Computed values

rhombohedral Fe₈P [R3̄] / r2SCAN / E_f -0.09 eV atom⁻¹